Relaxed structures from a DFT study of atomic Al adsorbed on Al/Rh-terminated RhAl(110) precovered with 5.9 Al(CH3) per nm²

They can include metastable forms and reference structures, such as a clean host or a free molecule. Learned potentials proposed many of the starting structures, and made any amorphous part.

A slab (Al39C6H18Rh32), relaxed in rev-vdW-DF2 with the first 32 atoms held:
95
Lattice="10.3569 0 0 -3.4523 9.7646 0 0 0 25" pbc="T T F"
Rh 0.863 1.221 6
Al 3.452 1.221 6
Rh 6.042 1.221 6
Al 8.631 1.221 6
Al 0 3.662 6
Rh 2.589 3.662 6
Al 5.178 3.662 6
Rh 7.768 3.662 6
Rh -0.863 6.103 6
Al 1.726 6.103 6
Rh 4.315 6.103 6
Al 6.905 6.103 6
Al -1.726 8.544 6
Rh 0.863 8.544 6
Al 3.452 8.544 6
Rh 6.042 8.544 6
Al 0 0 8.114
Rh 2.589 0 8.114
Al 5.178 0 8.114
Rh 7.768 0 8.114
Rh -0.863 2.441 8.114
Al 1.726 2.441 8.114
Rh 4.315 2.441 8.114
Al 6.905 2.441 8.114
Al -1.726 4.882 8.114
Rh 0.863 4.882 8.114
Al 3.452 4.882 8.114
Rh 6.042 4.882 8.114
Rh -2.589 7.324 8.114
Al 0 7.324 8.114
Rh 2.589 7.324 8.114
Al 5.179 7.324 8.114
Rh 0.852 1.231 10.233
Al 3.45 1.223 10.24
Rh 6.013 1.234 10.232
Al 8.632 1.219 10.226
Al 0.003 3.658 10.248
Al 5.176 3.665 10.248
Rh -0.869 6.083 10.2
Al 1.748 6.093 10.216
Rh 4.345 6.081 10.23
Al 6.901 6.111 10.244
Al 3.451 8.538 10.212
Rh 6.053 8.531 10.212
Al -1.734 8.551 10.215
Rh 0.856 8.575 10.183
Rh 2.601 3.659 10.251
Rh 7.764 3.664 10.253
Al 0.057 7.295 12.149
Rh 7.792 0.022 12.289
Al 1.714 2.44 12.326
Al 6.91 2.42 12.316
Al 8.626 4.893 12.338
Rh 2.573 7.288 12.289
Al -3.418 9.73 12.349
Rh 0.86 4.865 12.441
Al 3.434 4.905 12.405
Rh -2.557 7.326 12.407
Al 5.112 7.379 12.375
Al 1.792 9.707 12.43
Rh -0.839 9.753 12.385
Rh 4.314 2.43 12.482
Rh 9.493 2.431 12.482
Rh 6.037 4.911 12.483
Al 8.57 0.993 14.324
Al 3.292 1.199 14.382
Al 5.319 3.574 14.397
Al -0.047 3.728 14.391
Al 6.849 6.294 14.39
Al 1.465 6.555 14.415
Al -1.011 8.069 14.371
H 3.021 5.4 16.132
C 2.365 6.287 16.163
C 8.573 0.619 16.254
C 2.864 1.37 16.306
C 5.686 3.315 16.319
C -0.24 3.895 16.345
C 6.618 6.598 16.327
H 3.003 7.164 16.366
H 4.738 9.365 16.426
H 1.858 0.966 16.506
H 5.603 2.255 16.603
H 6.701 3.66 16.57
H -0.465 4.942 16.608
H 6.791 7.659 16.569
H 9.586 0.681 16.685
H 2.889 2.414 16.656
H -1.043 3.26 16.746
H 5.603 6.337 16.665
H 7.934 1.315 16.819
H 3.57 0.796 16.928
H 0.693 3.623 16.864
H 7.332 6.007 16.924
H 4.987 3.881 16.956
H 1.672 6.169 17.008

A slab (Al39C6H18Rh32), relaxed in rev-vdW-DF2 with the first 32 atoms held:
95
Lattice="10.3569 0 0 -3.4523 9.7646 0 0 0 25" pbc="T T F"
Rh 0.863 1.221 6
Al 3.452 1.221 6
Rh 6.042 1.221 6
Al 8.631 1.221 6
Al 0 3.662 6
Rh 2.589 3.662 6
Al 5.178 3.662 6
Rh 7.768 3.662 6
Rh -0.863 6.103 6
Al 1.726 6.103 6
Rh 4.315 6.103 6
Al 6.905 6.103 6
Al -1.726 8.544 6
Rh 0.863 8.544 6
Al 3.452 8.544 6
Rh 6.042 8.544 6
Al 0 0 8.114
Rh 2.589 0 8.114
Al 5.178 0 8.114
Rh 7.768 0 8.114
Rh -0.863 2.441 8.114
Al 1.726 2.441 8.114
Rh 4.315 2.441 8.114
Al 6.905 2.441 8.114
Al -1.726 4.882 8.114
Rh 0.863 4.882 8.114
Al 3.452 4.882 8.114
Rh 6.042 4.882 8.114
Rh -2.589 7.324 8.114
Al 0 7.324 8.114
Rh 2.589 7.324 8.114
Al 5.179 7.324 8.114
Al 3.449 1.222 10.239
Rh 6.01 1.217 10.184
Al 8.647 1.204 10.216
Al 0.005 3.66 10.247
Rh 2.575 3.669 10.232
Al 5.169 3.667 10.215
Rh 7.784 3.674 10.2
Al 1.728 6.103 10.226
Rh 4.331 6.097 10.212
Al 6.895 6.104 10.244
Al -1.73 8.546 10.248
Al 3.457 8.547 10.213
Rh 6.071 8.524 10.231
Rh 0.841 8.567 10.232
Rh 0.869 1.21 10.25
Rh -0.866 6.106 10.253
Al 6.95 2.398 12.149
Rh 7.795 0.027 12.29
Al 1.722 2.454 12.325
Al 3.496 4.862 12.349
Al 8.618 4.885 12.335
Al 0.021 7.326 12.317
Rh 2.576 7.294 12.29
Al 10.329 0.011 12.404
Rh 4.334 2.423 12.384
Rh -0.848 2.451 12.441
Rh 6.05 4.851 12.408
Al 5.103 7.368 12.375
Al 1.802 9.723 12.431
Rh 2.599 0.006 12.481
Rh 0.872 4.887 12.481
Rh 7.739 7.319 12.484
Al 1.921 6.234 14.324
Al 8.118 1.315 14.415
Al 3.413 1.385 14.381
Al 5.862 3.143 14.372
Al -0.086 3.691 14.391
Al 6.706 6.091 14.391
Al -1.599 8.445 14.397
H 9.741 0.249 16.128
C 8.682 0.563 16.162
C 3.085 1.745 16.299
C -0.329 3.844 16.34
C 6.345 6.205 16.328
C 2.267 6.352 16.256
C -1.237 8.197 16.321
H 3.118 7.03 16.43
H 4.625 9.429 16.368
H 3.133 2.831 16.491
H 2.102 1.382 16.636
H 8.972 3.66 16.601
H 5.405 5.685 16.571
H -1.226 7.126 16.58
H -0.264 8.627 16.604
H -0.05 4.837 16.72
H 2.514 5.372 16.694
H 6.251 7.25 16.666
H 1.404 6.751 16.812
H 3.849 1.272 16.937
H 0.275 3.098 16.882
H 7.143 5.732 16.923
H 8.56 1.255 17.008
H -2.003 8.673 16.953

A slab (Al39C6H18Rh32), relaxed in rev-vdW-DF2 with the first 32 atoms held:
95
Lattice="10.3569 0 0 -3.4523 9.7646 0 0 0 25" pbc="T T F"
Rh 0.863 1.221 6
Al 3.452 1.221 6
Rh 6.042 1.221 6
Al 8.631 1.221 6
Al 0 3.662 6
Rh 2.589 3.662 6
Al 5.178 3.662 6
Rh 7.768 3.662 6
Rh -0.863 6.103 6
Al 1.726 6.103 6
Rh 4.315 6.103 6
Al 6.905 6.103 6
Al -1.726 8.544 6
Rh 0.863 8.544 6
Al 3.452 8.544 6
Rh 6.042 8.544 6
Al 0 0 8.114
Rh 2.589 0 8.114
Al 5.178 0 8.114
Rh 7.768 0 8.114
Rh -0.863 2.441 8.114
Al 1.726 2.441 8.114
Rh 4.315 2.441 8.114
Al 6.905 2.441 8.114
Al -1.726 4.882 8.114
Rh 0.863 4.882 8.114
Al 3.452 4.882 8.114
Rh 6.042 4.882 8.114
Rh -2.589 7.324 8.114
Al 0 7.324 8.114
Rh 2.589 7.324 8.114
Al 5.179 7.324 8.114
Rh 0.85 1.242 10.223
Al 3.447 1.218 10.203
Rh 6.065 1.204 10.22
Al 8.634 1.218 10.223
Al 0.005 3.657 10.23
Rh 2.565 3.67 10.226
Al 5.181 3.66 10.222
Rh 7.768 3.659 10.245
Rh -0.858 6.097 10.233
Al 1.733 6.097 10.223
Al 6.904 6.102 10.235
Al -1.72 8.549 10.228
Rh 0.888 8.53 10.224
Al 3.453 8.544 10.229
Rh 6.033 8.541 10.229
Rh 4.322 6.104 10.251
Al 5.116 0.06 12.341
Al 6.915 2.423 12.335
Rh 4.335 2.46 12.286
Al 3.465 4.859 12.307
Al 8.617 4.886 12.3
Al 0.026 7.308 12.304
Al 5.175 7.334 12.345
Al -3.413 9.74 12.275
Rh -0.863 9.734 12.322
Rh -0.842 2.428 12.439
Al 1.795 2.4 12.428
Rh 0.867 4.867 12.444
Rh 2.594 7.331 12.444
Rh 7.768 7.302 12.424
Rh 4.315 9.762 12.443
Rh 6.048 4.88 12.484
Al 5.099 3.456 14.318
Al 8.852 1.061 14.359
Al -0.183 3.777 14.367
Al 1.859 6.009 14.374
Al 6.866 6.182 14.4
Al -1.45 8.583 14.362
Al 3.249 8.693 14.373
C 9.351 0.708 16.24
C 5.134 3.115 16.256
C -0.684 4.085 16.257
C 2.277 5.679 16.28
C 6.59 6.352 16.349
C 2.835 9.012 16.277
H 0.023 1.052 16.437
H 6.354 0.32 16.515
H 4.512 2.237 16.493
H 8.674 3.673 16.47
H 2.269 4.601 16.507
H -0.704 5.162 16.491
H 3.272 6.07 16.54
H 1.807 8.684 16.499
H 5.857 9.395 16.46
H 6.163 2.898 16.593
H 5.519 6.518 16.557
H 7.153 7.192 16.781
H 4.771 3.966 16.851
H 6.884 5.438 16.887
H 8.691 1.214 16.962
H 0.019 3.61 16.959
H 1.552 6.163 16.952
H 3.511 8.48 16.964

A slab (Al39C6H18Rh32), relaxed in rev-vdW-DF2 with the first 32 atoms held:
95
Lattice="10.3569 0 0 -3.4523 9.7646 0 0 0 25" pbc="T T F"
Rh 0.863 1.221 6
Al 3.452 1.221 6
Rh 6.042 1.221 6
Al 8.631 1.221 6
Al 0 3.662 6
Rh 2.589 3.662 6
Al 5.178 3.662 6
Rh 7.768 3.662 6
Rh -0.863 6.103 6
Al 1.726 6.103 6
Rh 4.315 6.103 6
Al 6.905 6.103 6
Al -1.726 8.544 6
Rh 0.863 8.544 6
Al 3.452 8.544 6
Rh 6.042 8.544 6
Al 0 0 8.114
Rh 2.589 0 8.114
Al 5.178 0 8.114
Rh 7.768 0 8.114
Rh -0.863 2.441 8.114
Al 1.726 2.441 8.114
Rh 4.315 2.441 8.114
Al 6.905 2.441 8.114
Al -1.726 4.882 8.114
Rh 0.863 4.882 8.114
Al 3.452 4.882 8.114
Rh 6.042 4.882 8.114
Rh -2.589 7.324 8.114
Al 0 7.324 8.114
Rh 2.589 7.324 8.114
Al 5.179 7.324 8.114
Rh 0.877 1.216 10.211
Al 3.438 1.23 10.222
Rh 6.052 1.23 10.202
Al 8.633 1.217 10.229
Rh 2.599 3.65 10.211
Al 0.003 3.659 10.207
Al 5.17 3.664 10.236
Rh 7.744 3.684 10.228
Rh -0.892 6.118 10.228
Al 1.731 6.102 10.23
Rh 0.859 8.53 10.203
Al 3.47 8.531 10.236
Al -1.731 8.551 10.236
Rh 4.326 6.105 10.253
Al 6.901 6.105 10.254
Rh 6.043 8.533 10.252
Al 1.775 9.731 12.164
Al 0 0.024 12.313
Al 6.899 2.446 12.33
Rh 9.479 2.416 12.29
Rh 0.881 4.905 12.289
Al 3.429 4.874 12.314
Al -0.007 7.327 12.328
Rh 2.605 0.013 12.398
Rh 4.309 2.422 12.398
Al -1.65 4.828 12.371
Al 5.156 7.339 12.421
Rh 7.775 0.004 12.457
Al 1.686 2.47 12.456
Rh 6.037 4.88 12.48
Rh -2.589 7.328 12.481
Rh 2.589 7.316 12.463
Al 8.708 1.396 14.317
Al 1.575 5.976 14.318
Al 4.138 0.733 14.378
Al 5.006 3.646 14.378
Al 7.069 5.985 14.405
Al -1.768 8.711 14.379
Al 3.029 8.846 14.495
H 4.821 7.939 16.118
C 8.768 1.771 16.247
C 1.203 5.792 16.242
C 4.61 3.806 16.308
C 7.435 5.722 16.324
C 3.8 8.337 16.258
C -2.039 9.031 16.31
H 9.342 2.694 16.425
H 0.41 5.04 16.386
H 1.482 0.345 16.527
H 3.63 3.354 16.533
H 7.437 4.65 16.573
H 4.589 4.855 16.645
H -1.937 6.132 16.595
H 7.754 1.913 16.657
H 0.862 6.742 16.686
H -3.019 8.673 16.665
H 9.24 0.958 16.819
H 2.087 5.462 16.809
H 3.203 7.56 16.757
H 5.359 3.279 16.921
H -1.266 8.529 16.915
H 3.864 9.193 16.945
H 6.686 6.209 16.968
